InBa2PO6 [Fm-3m] by AFQMC -> E_coh per atom 5.110 eV per atom
B5N4Sb [I-4] by AFQMC -> E_coh per atom 5.397 eV per atom
TeAsI [P3m1] by AFQMC -> E_coh per atom 2.353 eV per atom
WZ gallium arsenide by AFQMC -> E_coh per atom 3.386 eV per atom [experiment: GaAs (zincblende, F-43m): cohesive energy 3.34 eV per atom]